RuY6O12 (R-3), (10-11) surface, outermost layer O, subsurface YO
functional: r²SCAN
sphere-integrated magnetisation of the outermost ruthenium atoms: 1.58 Bohr magnetons

In4MgSc3 (I4/mmm), (101) surface, outermost layer a half-occupied layer of Mg, subsurface In
functional: r²SCAN
sphere-integrated magnetisation of the outermost scandium atoms: 0.15 Bohr magnetons

HfVO4 (I41md), (110) surface, ending in O over O and HfV
functional: r2SCAN+U
sphere-integrated magnetisation of the outermost vanadium atoms: 0.71 Bohr magnetons

double perovskite MnCoNd2O6, (010) surface, outermost layer O, subsurface O and Nd
functional: r2SCAN+U
remark: 4f moments left out
sphere-integrated magnetisation of the outermost cobalt atoms: 2.46 Bohr magnetons
sphere-integrated magnetisation of the outermost manganese atoms: 2.67 Bohr magnetons

lithium manganese silicate (Pmn21), (010) surface, outermost layer Li2O2, subsurface MnSiO
functional: r2SCAN+U
sphere-integrated magnetisation of the outermost manganese atoms: 4.04 Bohr magnetons

iron dinitride (Pnnm), (101) surface, outermost layer N, subsurface Fe
functional: r²SCAN
sphere-integrated magnetisation of the outermost iron atoms: 2.80 Bohr magnetons

IrCuF6 (P-1), (10-1) surface, outermost layer a half-occupied layer of F, subsurface 2 F, CuIr, 2 F, 2 F, 2 F, CuIr, 2 F, 2 F, 2 F, CuIr, 2 F and 2 F
functional: r²SCAN
sphere-integrated magnetisation of the outermost copper atoms: 0.69 Bohr magnetons
sphere-integrated magnetisation of the outermost iridium atoms: 0.53 Bohr magnetons

Bi4FeS7 (C2/m), (31-1) surface, ending in S over Bi
functional: r²SCAN
sphere-integrated magnetisation of the outermost iron atoms: 3.32 Bohr magnetons

perovskite copper selenite, (101) surface, outermost layer O, subsurface 2 Se, 2 O and 2 O
functional: r²SCAN
sphere-integrated magnetisation of the outermost copper atoms: 0.64 Bohr magnetons

Al2Co3Si (P4/mmm), (103) surface, outermost layer Al2Co3Si, subsurface Al2Co3Si
functional: r²SCAN
sphere-integrated magnetisation of the outermost cobalt atoms: 0.99 Bohr magnetons

copper(II) hexafluorozirconate (P-1), (010) surface, outermost layer F, subsurface 2 F
functional: r²SCAN
sphere-integrated magnetisation of the outermost copper atoms: 0.80 Bohr magnetons

C15 Fe2Gd, (100) surface, outermost layer a half-occupied layer of Gd, subsurface 2 Fe
functional: r²SCAN
sphere-integrated magnetisation of the outermost gadolinium atoms: 7.58 Bohr magnetons
sphere-integrated magnetisation of the outermost iron atoms: 2.81 Bohr magnetons

Fe2Mg3O7 (Cmc21), (110) surface, outermost layer O, subsurface Mg and O
functional: r2SCAN+U
sphere-integrated magnetisation of the outermost iron atoms: 3.13 Bohr magnetons

V5MnO12 (C2), (100) surface, outermost layer 3 O, subsurface O, 2 V and 2 O
functional: r²SCAN
sphere-integrated magnetisation of the outermost vanadium atoms: 0.08 Bohr magnetons
sphere-integrated magnetisation of the outermost manganese atoms: 4.00 Bohr magnetons

2H-cuprous chromite, (11-20) surface, outermost layer CuCrO2, subsurface CuCrO2
functional: r2SCAN+U
sphere-integrated magnetisation of the outermost chromium atoms: 2.38 Bohr magnetons

C28H22CuN8O6 (P-1), (010) surface, outermost layer a half-occupied layer of H, subsurface H
functional: r2SCAN+rVV10
sphere-integrated magnetisation of the outermost copper atoms: 0.66 Bohr magnetons